Relaxed structures from a DFT study of C on O's site next to Sc on Hf's site in HfZrO4 (Pc); polar orthorhombic phase, Hf and Zr in alternate (001) planes, at a 3-fold site of O

They can include metastable forms, forms that only their symmetry keeps from distorting, and reference structures, such as a clean host or a free molecule. Many lattices were held, and may come from another functional. Learned potentials proposed many of the starting structures, and made any amorphous part.

A supercell with the defect (1 C, 15 Hf, 63 O, 1 Sc and 16 Zr atoms, charge +2, net moment 1 μB), relaxed in r2SCAN:
96
Lattice="10.5309 0 -0.0159 -0.0154 5.0511 10.1562 5.2654 -10.1022 -0.008" pbc="T T T"
Hf 5.431 -8.934 -0.003
Hf 8.062 -6.246 0.041
Hf 13.368 -6.225 -0.006
Hf 10.73 -3.853 -0.012
Hf 8.063 -1.161 -0.004
Hf 10.726 -8.864 0.055
O 9.333 -4.84 1.246
O 4.041 0.194 1.232
O 6.698 -5.215 1.266
O 11.953 -5.239 1.253
O 4.065 -4.856 1.261
O 1.409 -0.201 1.257
O 6.691 -0.155 1.261
O 9.324 0.177 1.26
O 5.99 -2.856 1.746
O 5.958 -7.929 1.791
O 13.846 -7.226 1.792
O 11.229 -2.881 1.786
O 3.329 -2.185 1.766
O 8.592 -2.177 1.77
O 11.203 -7.935 1.874
O 8.613 -7.195 1.891
Zr 5.08 -6.248 2.528
Zr 10.415 -6.164 2.467
Zr 13.016 -3.852 2.544
Zr 7.74 -3.84 2.54
Zr 5.103 -1.18 2.485
Zr 10.374 -1.183 2.531
Zr 2.463 1.171 2.523
Zr 7.753 1.172 2.577
O 11.721 -5.262 3.822
O 6.43 -5.215 3.801
O 3.819 -4.884 3.824
O 9.111 -4.948 3.788
O 6.587 -0.36 3.767
O 1.236 -0.184 3.818
O 3.862 0.16 3.759
O 9.15 0.177 3.833
O 7.171 -7.883 4.331
O 15.051 -7.259 4.341
O 4.524 -2.208 4.311
O 9.775 -2.231 4.342
O 7.194 -2.929 4.416
O 12.412 -2.869 4.356
O 7.128 2.15 4.364
O 9.781 -7.269 4.723
Sc 5.483 0.903 4.946
Hf 7.901 -6.121 5.005
Hf 13.296 -6.273 5.052
Hf 5.378 -3.865 5.075
Hf 10.686 -3.899 5.08
Hf 2.811 -1.174 5.053
Hf 8.082 -1.192 5.082
Hf 10.708 1.168 5.055
C 4.713 2.707 6.073
O 6.637 -5.253 6.346
O 14.565 -4.893 6.333
O 9.226 -4.819 6.335
O 11.936 -0.234 6.326
O 4.029 0.147 6.331
O 9.364 0.165 6.349
O 11.944 -5.248 6.359
O 6.687 -0.062 6.367
O 3.455 2.786 6.728
O 5.934 -2.856 6.867
O 11.181 -2.933 6.903
O 3.318 -2.183 6.864
O 8.554 -2.121 6.943
O 0.734 2.182 6.871
O 8.498 2.835 6.862
Zr 15.599 -6.25 7.601
Zr 13.026 -3.851 7.606
Zr 7.686 -3.835 7.601
Zr 5.094 -1.163 7.616
Zr 10.382 -1.229 7.628
Zr 2.429 1.077 7.615
Zr 10.382 -6.007 7.749
Zr 7.86 1.096 7.672
O 6.46 -5.239 8.877
O 11.776 -5.153 8.939
O 14.372 -4.875 8.89
O 9.099 -4.81 8.889
O 6.499 -0.18 8.907
O 11.764 -0.179 8.881
O 3.862 0.203 8.894
O 9.135 0.166 8.918
O 7.063 2.28 9.249
O 12.424 -2.813 9.428
O 4.53 -2.19 9.424
O 1.887 2.213 9.385
O 9.74 2.819 9.393
O 4.506 2.874 9.376
O 7.166 -2.868 9.461
O 9.807 -2.155 9.5
Hf 5.425 1.183 10.142
Hf 2.772 3.884 10.148

A supercell with the defect (1 C, 15 Hf, 63 O, 1 Sc and 16 Zr atoms, charge +2, net moment 1 μB), relaxed in HSE06:
96
Lattice="10.5309 0 -0.0159 -0.0154 5.0511 10.1562 5.2654 -10.1022 -0.008" pbc="T T T"
Hf 5.431 -8.931 0.005
Hf 13.371 -6.232 0.005
Hf 5.44 -3.863 -0.009
Hf 10.731 -3.846 -0.004
Hf 2.789 -1.174 0
Hf 8.061 -1.167 0.002
Hf 10.728 -8.858 0.066
Hf 8.063 -6.255 0.051
O 4.056 0.182 1.238
O 6.714 -5.204 1.273
O 11.966 -5.228 1.262
O 4.081 -4.87 1.267
O 9.35 -4.851 1.25
O 1.422 -0.189 1.263
O 6.705 -0.143 1.267
O 9.336 0.165 1.266
O 6.003 -2.841 1.733
O 5.974 -7.914 1.777
O 13.863 -7.242 1.781
O 11.243 -2.864 1.773
O 3.344 -2.2 1.755
O 8.605 -2.191 1.759
O 11.221 -7.914 1.858
O 8.631 -7.213 1.879
Zr 5.081 -6.253 2.537
Zr 10.418 -6.158 2.469
Zr 7.737 -3.835 2.545
Zr 5.105 -1.183 2.491
Zr 10.371 -1.186 2.538
Zr 2.461 1.17 2.532
Zr 13.017 -3.848 2.554
Zr 7.753 1.175 2.587
O 6.42 -5.207 3.807
O 11.707 -5.247 3.824
O 9.094 -4.96 3.784
O 3.807 -4.894 3.825
O 6.575 -0.346 3.771
O 1.225 -0.172 3.82
O 3.854 0.152 3.763
O 9.14 0.167 3.836
O 7.16 -7.871 4.313
O 15.042 -7.269 4.328
O 12.404 -2.858 4.34
O 4.515 -2.217 4.296
O 9.765 -2.24 4.328
O 7.12 2.163 4.349
O 7.183 -2.917 4.396
O 9.772 -7.271 4.736
Hf 7.893 -6.12 5.01
Sc 5.479 0.906 4.96
Hf 13.294 -6.276 5.06
Hf 5.376 -3.858 5.085
Hf 10.686 -3.891 5.089
Hf 2.811 -1.178 5.062
Hf 8.079 -1.195 5.086
Hf 10.706 1.172 5.063
C 4.701 2.711 6.079
O 14.574 -4.904 6.34
O 9.23 -4.82 6.34
O 11.945 -0.224 6.332
O 4.034 0.133 6.341
O 6.644 -5.238 6.352
O 11.948 -5.24 6.367
O 6.698 -0.047 6.374
O 9.373 0.157 6.357
O 3.456 2.78 6.726
O 3.33 -2.203 6.849
O 11.195 -2.916 6.889
O 5.947 -2.837 6.854
O 8.567 -2.135 6.928
O 0.743 2.195 6.86
O 8.504 2.82 6.851
Zr 15.601 -6.251 7.608
Zr 7.683 -3.829 7.609
Zr 13.023 -3.85 7.615
Zr 5.089 -1.164 7.626
Zr 10.379 -1.231 7.634
Zr 2.424 1.075 7.627
Zr 7.866 1.095 7.685
Zr 10.371 -6.003 7.752
O 6.444 -5.228 8.879
O 11.759 -5.143 8.941
O 14.358 -4.889 8.891
O 9.079 -4.825 8.889
O 6.487 -0.169 8.908
O 11.751 -0.167 8.881
O 9.125 0.15 8.922
O 3.847 0.19 8.897
O 7.062 2.284 9.242
O 7.157 -2.857 9.445
O 12.419 -2.803 9.414
O 4.52 -2.202 9.409
O 1.881 2.22 9.374
O 9.734 2.806 9.376
O 4.502 2.866 9.362
O 9.798 -2.17 9.481

A supercell with the defect (1 C, 15 Hf, 63 O, 1 Sc and 16 Zr atoms, charge +2, net moment 1 μB), relaxed in PBEsol:
96
Lattice="10.5309 0 -0.0159 -0.0154 5.0511 10.1562 5.2654 -10.1022 -0.008" pbc="T T T"
Hf 5.432 -8.934 -0.005
Hf 8.061 -6.247 0.04
Hf 13.371 -6.226 -0.008
Hf 10.733 -3.85 -0.015
Hf 8.065 -1.161 -0.003
Hf 10.728 -8.862 0.053
O 9.331 -4.836 1.25
O 4.041 0.196 1.239
O 6.696 -5.214 1.274
O 11.954 -5.236 1.258
O 4.064 -4.856 1.269
O 1.409 -0.199 1.264
O 6.691 -0.152 1.269
O 9.324 0.178 1.268
O 5.994 -2.852 1.747
O 5.964 -7.925 1.787
O 13.85 -7.23 1.788
O 11.234 -2.877 1.782
O 3.334 -2.187 1.764
O 8.597 -2.178 1.771
O 11.21 -7.927 1.868
O 8.618 -7.198 1.887
Zr 5.075 -6.247 2.526
Zr 10.413 -6.158 2.459
Zr 13.014 -3.853 2.542
Zr 7.737 -3.84 2.538
Zr 5.1 -1.174 2.483
Zr 10.372 -1.181 2.53
Zr 2.462 1.171 2.523
Zr 7.749 1.171 2.579
O 11.718 -5.264 3.823
O 6.425 -5.214 3.802
O 9.111 -4.951 3.788
O 3.815 -4.885 3.827
O 6.586 -0.361 3.77
O 1.236 -0.183 3.821
O 3.862 0.162 3.763
O 9.149 0.176 3.836
O 7.17 -7.885 4.326
O 15.05 -7.258 4.335
O 4.525 -2.203 4.305
O 9.776 -2.23 4.336
O 7.195 -2.934 4.412
O 12.413 -2.872 4.351
O 7.126 2.145 4.361
O 9.778 -7.274 4.724
Hf 7.895 -6.118 5.004
Sc 5.484 0.901 4.952
Hf 13.294 -6.276 5.051
Hf 5.376 -3.864 5.074
Hf 10.687 -3.9 5.078
Hf 2.812 -1.174 5.05
Hf 8.083 -1.194 5.081
Hf 10.708 1.168 5.054
C 4.707 2.714 6.072
O 14.562 -4.894 6.34
O 9.219 -4.819 6.339
O 11.932 -0.238 6.332
O 4.026 0.151 6.338
O 6.631 -5.252 6.353
O 11.942 -5.249 6.364
O 6.684 -0.067 6.374
O 9.362 0.165 6.356
O 3.457 2.784 6.728
O 5.936 -2.853 6.864
O 11.184 -2.933 6.9
O 3.322 -2.186 6.86
O 8.559 -2.126 6.941
O 0.739 2.184 6.87
O 8.502 2.83 6.863
Zr 15.594 -6.25 7.6
Zr 13.022 -3.853 7.604
Zr 7.68 -3.838 7.599
Zr 5.091 -1.161 7.614
Zr 10.377 -1.229 7.626
Zr 2.423 1.071 7.614
Zr 10.377 -6.001 7.747
Zr 7.855 1.091 7.673
O 6.458 -5.241 8.879
O 11.778 -5.155 8.942
O 14.371 -4.873 8.892
O 9.096 -4.806 8.894
O 6.497 -0.18 8.91
O 11.761 -0.18 8.883
O 3.86 0.204 8.897
O 9.134 0.165 8.921
O 7.071 2.272 9.255
O 12.426 -2.815 9.419
O 4.531 -2.187 9.418
O 1.89 2.21 9.379
O 9.743 2.824 9.389
O 4.51 2.879 9.374
O 7.167 -2.87 9.454
O 9.808 -2.151 9.494
Hf 5.426 1.186 10.142
Hf 2.775 3.885 10.147

A supercell with the defect (1 C, 15 Hf, 63 O, 1 Sc and 16 Zr atoms, charge +2, net moment 1 μB), relaxed in RPBE:
96
Lattice="10.5309 0 -0.0159 -0.0154 5.0511 10.1562 5.2654 -10.1022 -0.008" pbc="T T T"
Hf 10.723 -8.863 0.046
Hf 8.057 -6.241 0.028
Hf 13.369 -6.222 -0.017
Hf 8.064 -1.159 -0.012
O 11.939 -5.249 1.245
O 9.312 -4.822 1.241
O 4.025 0.206 1.231
O 6.68 -5.226 1.263
O 4.047 -4.843 1.26
O 1.392 -0.213 1.255
O 6.675 -0.166 1.26
O 9.307 0.191 1.258
O 5.945 -7.941 1.811
O 13.829 -7.214 1.811
O 5.981 -2.867 1.766
O 11.217 -2.892 1.803
O 3.317 -2.176 1.786
O 8.579 -2.168 1.787
O 11.185 -7.95 1.9
O 8.597 -7.182 1.907
Zr 10.407 -6.162 2.45
Zr 5.075 -6.244 2.515
Zr 13.01 -3.858 2.535
Zr 7.736 -3.845 2.533
Zr 5.098 -1.176 2.477
Zr 10.367 -1.179 2.52
Zr 2.462 1.168 2.513
Zr 7.747 1.168 2.569
O 11.726 -5.284 3.811
O 6.437 -5.229 3.788
O 3.827 -4.871 3.816
O 9.124 -4.941 3.782
O 6.594 -0.378 3.76
O 1.244 -0.2 3.808
O 3.868 0.172 3.75
O 9.157 0.188 3.823
O 7.194 -7.909 4.347
O 4.544 -2.187 4.327
O 15.07 -7.239 4.354
O 7.215 -2.954 4.434
O 12.431 -2.894 4.373
O 9.793 -2.215 4.355
O 7.145 2.123 4.382
O 9.801 -7.265 4.73
Sc 5.484 0.901 4.935
Hf 13.295 -6.276 5.042
Hf 7.905 -6.126 5
Hf 2.811 -1.174 5.041
Hf 10.71 1.167 5.043
Hf 5.379 -3.87 5.067
Hf 10.686 -3.905 5.072
Hf 8.083 -1.194 5.077
C 4.731 2.697 6.083
O 6.626 -5.269 6.345
O 14.553 -4.883 6.331
O 9.214 -4.817 6.333
O 11.919 -0.25 6.321
O 4.018 0.161 6.325
O 9.35 0.177 6.343
O 11.935 -5.26 6.355
O 6.668 -0.075 6.365
O 3.466 2.785 6.747
O 5.921 -2.869 6.886
O 11.166 -2.946 6.925
O 3.305 -2.166 6.887
O 0.729 2.173 6.886
O 8.488 2.847 6.88
O 8.541 -2.11 6.966
Zr 15.595 -6.249 7.591
Zr 13.023 -3.852 7.596
Zr 7.682 -3.84 7.592
Zr 5.092 -1.157 7.604
Zr 10.377 -1.225 7.618
Zr 2.425 1.067 7.6
Zr 10.386 -6.006 7.743
Zr 7.845 1.097 7.653
O 6.471 -5.254 8.867
O 11.79 -5.164 8.933
O 14.383 -4.857 8.881
O 9.11 -4.789 8.885
O 6.505 -0.19 8.898
O 11.772 -0.196 8.871
O 3.872 0.222 8.883
O 9.139 0.188 8.904
O 7.069 2.27 9.249
O 12.444 -2.835 9.445
O 4.551 -2.165 9.44
O 1.903 2.194 9.391
O 9.757 2.844 9.408
O 4.52 2.893 9.391
O 7.185 -2.889 9.475
O 9.827 -2.125 9.518
Hf 5.415 -3.884 10.144
Hf 5.423 1.183 10.136
Hf 10.715 1.199 10.134
Hf 2.771 3.886 10.14
